compound; symmetry; method; remark; result
NiRh2Zn; P4/mmm, #123; r²SCAN; -; density of states at the Fermi level 0.65 per eV per atom
Ge2TeS; P21/m; r²SCAN; -; "EFG V_zz (Te) 1.03 ×10²¹ V/m²; EFG asymmetry (Te) 0.15; EFG V_zz (S) -3.45 ×10²¹ V/m²; EFG asymmetry (S) 0.86; modulus of the sulfur nuclear quadrupole coupling e²Qq/h 5.79 MHz; S NQR frequency ν_NQR (highest line) 3.23 MHz"
La2AgZn3Al4; P-4m2, #115; r²SCAN; -; "5d-projected electron count per La site in the occupied bands 2.5; La 5d-band center vs. E_F (occupied states) -1.98 eV; 4f-projected electron count per La site in the occupied bands 0.1; La 4f-band center vs. E_F (occupied states) -1.53 eV; 4d-projected electron count per Ag site in the occupied bands 9.7; Ag 4d-band center vs. E_F (occupied states) -5.43 eV"
TiAl2Si; I4/mmm, #139; r²SCAN; -; "elastic stiffness C11 231 GPa; elastic stiffness C12 113 GPa; elastic stiffness C13 49.9 GPa; elastic stiffness C33 244 GPa; elastic stiffness C44 89.1 GPa; elastic stiffness C66 140 GPa"
FeNi3Ga2; P-3m1, #164; r²SCAN; -; "Fe 3d PDOS at E_F (states/eV/Fe atom) 0.92; Ni 3d PDOS at E_F (states/eV/Ni atom) 0.63; Ga 4s PDOS at E_F (states/eV/Ga atom) 0.053; Ga 4p PDOS at E_F (states/eV/Ga atom) 0.24"
C32H40Cl4N2Pd; P-1, #2; r²SCAN+rVV10; -; "EFG V_zz (N) 0.36 ×10²¹ V/m²; EFG asymmetry (N) 0.71; modulus of the nitrogen nuclear quadrupole coupling e²Qq/h 0.179 MHz; N NQR frequency ν_NQR (highest line) 0.166 MHz"
CaLa2Ir; R-3m, #166; r²SCAN; -; "interband contribution to ε_2 at 0.5 eV 76; interband contribution to ε_2 at 0.75 eV 42; interband contribution to ε_2 at 1 eV 27; interband contribution to ε_2 at 1.25 eV 21; interband contribution to ε_2 at 1.5 eV 14; interband contribution to ε_2 at 2 eV 6.3"
La8PtCu2; C2/m; r²SCAN; -; "elastic stiffness C44 18.7 GPa; elastic stiffness C55 6.3 GPa; elastic stiffness C66 23.5 GPa; elastic stiffness C15 2.5 GPa; elastic stiffness C25 -0.1 GPa; elastic stiffness C35 -3.6 GPa"
BiMgFe2O6; R3; r²SCAN+U; -; "EFG V_zz (Bi) 6.41 ×10²¹ V/m²; EFG asymmetry (Bi) 0.00; modulus of the bismuth nuclear quadrupole coupling e²Qq/h 65.4 MHz; Bi NQR frequency ν_NQR (highest line) 10.9 MHz; EFG V_zz (Mg) 0.52 ×10²¹ V/m²; EFG asymmetry (Mg) 0.00"
Y2CuAuGe2; P3m1; r²SCAN; -; "plasma energy ħω_p 1.45 eV; root mean square (RMS) electron velocity on the Fermi surface 3.19 ×10⁵ m/s; resistivity–mean free path product (ρλ) 96.4 ×10⁻¹⁶ Ω m²; min. plasma freq. 0.96 eV; Drude plasma energy (maximum over directions) 1.65 eV; ρ_0λ along the best axis 77.9 ×10⁻¹⁶ Ω m²"
La4MgMo2O12; P-1, #2; r²SCAN+U; -; "shortest Mo–O distance 1.87 Å; shortest Mg–O distance 2.08 Å; shortest La–O distance 2.36 Å"
ScOF; P21/c; r²SCAN; -; "electron mass 39° off the a-axis 3.2 m_e; m_e* (39° from c*) 7.2 m_e; conduction-band effective mass along b 14 m_e"
ZrIrIn; Pnma; r²SCAN; -; "reflectance at 450 nm 51 %; reflectance at 550 nm 48 %; reflectance at 633 nm 52 %; reflectance at 650 nm 53 %"
V6FeRh; Cmmm; r²SCAN; -; "3d-projected electron count per V site in the occupied bands 4.0; V 3d-band center vs. E_F (occupied states) -1.71 eV; 3d-projected electron count per Fe site in the occupied bands 6.8; Fe 3d-band center vs. E_F (occupied states) -2.47 eV; 4d-projected electron count per Rh site in the occupied bands 8.2; Rh 4d-band center vs. E_F (occupied states) -4.00 eV"
Ba4InSn; C2/c, #15; r²SCAN; -; electronic density of states N(E_F) with SO coupling 0.43 per eV per atom
PrNd4N5; I4; r²SCAN; 4f levels left out; "formation energy relative to the convex hull 0.0 meV per atom; theoretical density 7.58 g/cm³"